First-principles data

1. HfZrN2 (P-6m2): optB88-vdW (remark: doubtful) average Fermi velocity 4.599 10⁵ m/s
2. AuInSn (Cm): DFT-LDA (remark: doubtful) average Fermi velocity 10.88 10⁵ m/s
3. NiAs-type CrAs: WC (remark: doubtful) average Fermi velocity 3.815 10⁵ m/s
4. InSbPAs (Pmm2): WC (remark: doubtful) average Fermi velocity 6.061 10⁵ m/s
5. MgGePSb (R3m): DFT (PBE) (remark: doubtful) average Fermi velocity 3.302 10⁵ m/s
6. NiCu3 (R-3m): DFT (PBE) (remark: doubtful) average Fermi velocity 5.497 10⁵ m/s
7. MoSiC2 (P3m1), +2% biaxial strain in the (10-10) plane: r2SCAN+SOC average Fermi velocity 3.632 10⁵ m/s, E_strained − E_unstrained 12.78 meV atom⁻¹, average in-plane stress (tensile positive) 8.640 GPa
8. NaCu2 (P6/mmm): rSCAN (remark: doubtful) average Fermi velocity 10.28 10⁵ m/s
9. Ti3Zn (Pm-3m): PBE+SOC (remark: doubtful) average Fermi velocity 1.903 10⁵ m/s
10. MnS (P63/mmc): DFT-LDA average Fermi velocity 2.619 10⁵ m/s, maximum local spin moment 3.635 μB; vs measured: MnS (α, Fm-3m): ordered moment = 5 μB (for Mn, 4.2 K)
11. CdFeOS (R3m), -1% [0001] uniaxial strain: DFT (PBEsol) average Fermi velocity 1.828 10⁵ m/s, spin polarisation near the Fermi level -56.09 %, maximum local spin moment 3.282 μB, E_strained − E_unstrained 0.211 meV atom⁻¹, uniaxial normal stress (compression negative) -0.677 GPa
12. rock-salt LaSb (Fm-3m): DFT (PBE) average Fermi velocity 6.031 10⁵ m/s
13. Mg2PdZn (P4/mmm), under uniaxial strain of +1% in the [001] direction, other dimensions fixed: revPBE (remark: doubtful) average Fermi velocity 9.590 10⁵ m/s
14. Mn2SSe (P-6m2): DFT (PBE) average Fermi velocity 2.931 10⁵ m/s, maximum local spin moment 3.557 μB
15. fluorite-type TiH2: DFT (PBE) average Fermi velocity 1.898 10⁵ m/s
16. SnAsGe2 (Pmm2), at p = 2 GPa: MS2 average Fermi velocity 9.724 10⁵ m/s
17. Mo2CoAl (F-43m): DFT-LDA average Fermi velocity 2.077 10⁵ m/s
18. Pt3Ag (Cmmm): PBE+SOC (remark: doubtful) average Fermi velocity 4.112 10⁵ m/s
19. CeMg (Pm-3m), +2.4% [001] uniaxial strain: MS2 average Fermi velocity 0.874 10⁵ m/s, E_strained − E_unstrained 0.886 meV atom⁻¹, uniaxial normal stress (compression negative) 0.567 GPa
20. SnPb3 (P-4m2), lattice fixed to that of GePb3: SCAN (remark: doubtful) average Fermi velocity 6.882 10⁵ m/s
21. TiNbN2 (P4/mmm): WC (remark: doubtful) average Fermi velocity 7.660 10⁵ m/s
22. InTe (P63/mmc): r2SCAN meta-GGA (remark: doubtful) average Fermi velocity 7.451 10⁵ m/s
23. CrB-type CaSi (Cmcm), at p = 6 GPa: DFT-LDA (remark: doubtful) average Fermi velocity 3.369 10⁵ m/s
24. TiCd (P4/nmm): DFT (PBEsol) (remark: doubtful) average Fermi velocity 3.548 10⁵ m/s
25. NiAs-type CrSb, at p = 7.5 GPa: DFT (PBE) (remark: doubtful) average Fermi velocity 4.163 10⁵ m/s
26. AuIn (P4/mmm): DFT (PBE) (remark: doubtful) average Fermi velocity 9.637 10⁵ m/s
27. TiAg (P4/nmm), lattice fixed to that of TiCd: DFT (PBE) (remark: doubtful) average Fermi velocity 2.266 10⁵ m/s
28. HfTaSi2 (Cmmm): DFT (PBEsol) average Fermi velocity 5.251 10⁵ m/s
29. simple cubic As: PW91+SOC average Fermi velocity 16.27 10⁵ m/s
30. L12 AuCu3 (Pm-3m), +0.8% biaxial strain in the (001) plane: DFT (PBEsol) (remark: doubtful) average Fermi velocity 8.226 10⁵ m/s
31. WMoN2 (Pmm2), -2% [100] uniaxial strain: DFT (PBEsol) average Fermi velocity 5.555 10⁵ m/s
32. B2 CoAl (Pm-3m), at 5 GPa: r2SCAN meta-GGA (remark: doubtful) average Fermi velocity 3.076 10⁵ m/s